Simulation summary

Within HSE06-D3(BJ)//r2SCAN+rVV10, the etch step (*O)2Si(OH)2 + HI(g) → (*O)2SiI(OH) + H2O(g) (HI replacing OH) on α-quartz SiO2(0001) with 9.7 geminal silanols per nm² (1.44 nm² cell) (remark: r2SCAN+rVV10 missed its lab check on barriers; a higher saddle may lie on the way; the saddle covers only a later part of the step; the saddle covers only part of the step) is found to have a reverse reaction barrier with the products still adsorbed of 0.84 eV. Within r2SCAN+rVV10//rev-vdW-DF2, a Ti5Si3(10-11) slab [P6_3/mcm] (outer planes as cut: Ti/Si/Ti2/Si at depths of 0.0/0.1/0.7/1.2 Å) (remark: not checked against measurements) is found to have a specific surface energy (at mid-range chemical potentials) of 2.57 J m⁻². Zr(NMe2)4 adsorbed on bare amorphous InGaZnO4 (not dissociated, surface concentration 0.86E14 cm-2) was studied in r2SCAN+rVV10 (remark: not checked against measurements; partly dissociated, with a bond stretched by over 18%; one small patch, and a learned potential made the glass), where its adsorption energy, defined as E(adsorbate/surface) − E(surface) − E(free adsorbate) equals -4.43 eV. Within rev-vdW-DF2 with spin-orbit coupling, monolayer MoS2 on a polar monolayer of CuInP2Se6 (2×2 on 1×1 cells, the polar layer strained to fit, the polar layer's dipole towards MoS2, which lies on its side with the Cu) (remark: not checked against measurements) is found to have a VBO (MoS2 − polar layer) of -0.602 eV, an energy of the highest MoS2 valence state with respect to the vacuum underneath the polar layer of -6.304 eV, a conduction band edge difference (MoS2 minus polar layer) of 0.079 eV and a MoS2 CBM referenced to the vacuum level on the polar-layer side of -4.623 eV. Interstitial Zn in zinc-blende GeSi [F-43m] (ordered model, neutral) was studied in HSE06 (remark: from a small supercell, whose images affect the defect strongly), where its d(Zn–Si) for the 4 closest Si atoms equals 2.48 Å, its harmonic zinc–silicon stretch constant for the 4 closest silicon atoms equals 3.9 eV/Å², its d(Zn–Ge) for the 6 closest Ge atoms equals 2.82 Å and its harmonic zinc–germanium stretch constant for the 6 closest germanium atoms equals 1.7 eV/Å². Within r2SCAN on r2SCAN+rVV10 geometries, a vacuum-separated ZrO2 (110) slab containing 4 cation planes and constructed from the non-centrosymmetric orthorhombic structure (space group Pca2_1) (polar axis ∥ c, adsorbate-free) (remark: not checked against measurements) is found to have a specific surface energy (mean of both faces) of 1.58 J m⁻², a ΔE vs. bulk monoclinic (P21/c) of 965.8 meV per cation, an energy of the parent bulk crystal relative to the bulk monoclinic (P21/c) phase of 50.0 meV per cation and a magnitude of the vacuum-level step across the film of 0.00 eV. Within r2SCAN+rVV10, the band of the N-H stretch of weakly hydrogen-bonded NH bonded to three Al (one mode per cell) at the reacting site after the step N-H* + SiMe3(NMe2) → N-SiMe3* + HNMe2 on AlN(10-10) with all Al on-top sites singly occupied by NH2 and all N on-top sites by H (0.9 nm² surface cell) (remark: not checked against measurements; the product may have lower forms) is found to have an IR band intensity per simulation cell (electric field along the surface normal) of 8.4 km/mol. Within r2SCAN+rVV10 with HSE06 band edges, a substitutional Bi impurity at the P site (Bi_P) in zinc blende InP (growth conditions chosen to minimise the dopant's formation energy, chemical potentials of -0.08 eV (Bi) and -0.71 eV (P) referenced to the elements) (remark: not checked against measurements) is found to have an E_f(q = 0, E_F = E_VBM) of 0.62 eV, an E_f(q = -1, E_F = E_VBM) of 3.03 eV and a defect formation energy with E_F halfway between the VBM and CBM of 0.62 eV. the elementary step SiF2N(CH3)2* + * → N(CH3)2* + SiF2* on tetragonal WSi2(112) with Si termination was studied in optB88-vdW//rev-vdW-DF2 (remark: not checked against measurements), where its Δ_rE for separately adsorbed species equals 0.41 eV. Within HSE06, a C substitutional (C_Te) in trigonal Te [P3_121] (remark: an unsure finite-size correction; a charge may not be stable; this method missed its lab check on levels) is found to have a zero-phonon line for electron capture in charge state -1 of 0.37 eV, a relaxation energy E_rel (electron capture, initial charge -1) of 0.20 eV, an average phonon energy ⟨ħω⟩ for electron trapping at a defect of charge -1 of 29 meV and a classical barrier for electron capture by multiphonon emission at a center of charge -1 of 0.04 eV. the gas-phase dissociation Rh(SiH3)(CO)4 → Rh(SiH3)(CO)3 + CO was studied in PBE0-D3(BJ)//ωB97X-D3(BJ) (remark: not checked against measurements), where its BDE(0 K) equals 0.85 eV. gaseous SnO2 (name: tin dioxide) was studied in binary-encounter-Bethe (BEB) theory on Hartree-Fock orbitals with an ωB97M-V threshold (remark: not checked against measurements), where its 100 eV total electron ionisation (EI) cross-section equals 6.45 Å², its 200 eV total electron ionisation (EI) cross-section equals 5.30 Å², its 500 eV total electron ionisation (EI) cross-section equals 3.21 Å² and its 1000 eV total electron ionisation (EI) cross-section equals 1.97 Å². Within RPBE//r2SCAN+rVV10, the etch step (*Si)2(*SiH)Si(OCH3) + H2O(g) → (*Si)2Si(OCH3)(OH) + *SiH2 (H2O breaking the Si-Si dimer bond) on Si(100)(2×1) with two H atoms per dimer (one on each Si) (cell area 1.18 nm²) (remark: not checked against measurements) is found to have an E_ads of the reactant (negative if bound) of 0.00 eV and a reaction energy from separated reactants to product of -0.34 eV. gaseous CuCp(NH3)⁻ (doublet, anion of: ammine(cyclopentadienyl)copper) was studied in ωB97X-D3(BJ) (remark: more diffuse functions might bind the anion more), where its zero-point energy equals 3.251 eV. Within PBEsol, polar orthorhombic (Pca21) HfO2 with Zr on 50% of the cation sites, with the dopants filling adjacent cation planes in turn, normal to the polar phase's a axis (stress-free, Hf16Zr16O64 cell, single domain, axis 1 the long one and 3 along the polarization as counted from fluorite) (remark: not checked against measurements) is found to have a C11 of 382 GPa, a C22 of 388 GPa, a C33 of 376 GPa, a C23 of 128 GPa, a C13 of 116 GPa and a C12 of 151 GPa. Within HSE06-D3(BJ)//r2SCAN+rVV10, an inhibitor layer of butanethiol (bound by BuSH + OH* → C4H9S* + H2O) on amorphous MoO3 with 4.1 OH per nm² (a model of molybdenum's native oxide) (1.46 nm² cell) (remark: r2SCAN+rVV10 missed its lab check on layers' densities and losses; one patch of a glass that a learned potential made; the full layer is unfavourable at 200 °C and 100 Pa; this layer may not form) is found to have a saturation coverage θ_sat (filled until no sites remain or further molecules gain over 0.5 eV less than the first) of 4.1 molecules per nm². Within CCSD(T)//ωB97X-D3(BJ), gaseous WCl6 (name: tungsten hexachloride) (remark: not checked against measurements) is found to have a vertical IP of 11.06 eV, an AIE of 10.20 eV, an electron affinity (vertical) of 3.94 eV, an EA_ad of 4.19 eV and a VDE (anion) of 4.25 eV. Within PBEsol ΔSCF on r2SCAN+rVV10 geometries, an O atom (bonded to C, and to Ir of the surface) of intact adsorbed CoCp(CO)2 on pristine Ir(111) (0.98 nm⁻² coverage) (remark: its lab check passed, but had no case like this; partly dissociated, with a bond stretched by over 18%; at best metastable, as a reacted form is lower) is found to have an O 1s core-level binding energy (CLBE, Fermi-level reference, aligned to one measured peak) of 530.61 eV. Al(CH3)2Cl on Al/Co-terminated CoAl(110) was studied in rev-vdW-DF2 (remark: this method missed its lab check; some starts fell apart, so it may be short-lived), where its energy of adsorption (negative = exothermic) equals -1.55 eV and its formation energy relative to Al(s), CH4(g), HCl(g) and H2(g) equals -1.41 eV. polar orthorhombic Hf0.5Zr0.5O2 (space group Pca2₁) ((001) film, +3% biaxial strain, Hf16Zr16O64 SQS cell, single domain, axis 1 = long axis, axis 3 ∥ P (fluorite reference)) was studied in PBEsol (remark: not checked against measurements), where its piezoelectric stress coefficient e33 equals -2.46 C/m², its piezoelectric stress coefficient e31 equals -3.84 C/m², its piezoelectric stress coefficient e32 equals -2.28 C/m², its piezoelectric stress coefficient e15 equals -0.79 C/m² and its piezoelectric stress coefficient e24 equals 0.39 C/m². Within ωB97M-V/C-PCM//B3LYP-D4 with no outer waters, the aqueous equilibrium [TaF6]⁻ + F⁻ ⇌ [TaF7]²⁻ (remark: the same calculation in ωB97M-V/SMD missed its lab check) is found to have a decadic logarithm of the complexation constant at 25 °C of 7.7. Ni(Me-amd) adsorbed on Si-terminated NiSi2(111) (Me-amd: N,N'-dimethylacetamidinate) was studied in rev-vdW-DF2, where its net atoms-in-molecules (AIM) charge of the adsorbate equals -0.77 e, its adsorbate-induced work function change, one adsorbate per 1.15 nm² equals -1.19 eV and its highest-frequency harmonic mode of the adsorbate equals 3084 cm-1. the second transition state in the aqueous cleavage of the Si-O bond of SiF3-OPO(OH)2 (a cluster model of phosphosilicate glass) by HF (3 further explicit waters, etchant at 1 mol/L, associative path; at this point: Si-O forms) was studied in B3LYP-D4/C-PCM, where its internuclear distance of the scissile Si–O bond to the leaving group equals 1.711 Å, its imaginary frequency magnitude equals 67 cm-1, its length of the forming Si–O bond equals 2.968 Å and its bond angle between the attacking and departing groups equals 73 degrees. Within ωB97M-V//PBE0-D3(BJ), the gas-phase reaction SiF4(NCMe) → SiF4 + MeCN (NCMe: acetonitrile) (remark: not checked against measurements; a ligand is only loosely held) is found to have a bond dissociation enthalpy at 298 K of 12.6 kJ/mol, a Δ_rG (298 K, 1 bar) of -19 kJ/mol, a Δ_rG (500 K, 1 bar) of -44 kJ/mol and a Δ_rG (700 K, 1 bar) of -69 kJ/mol.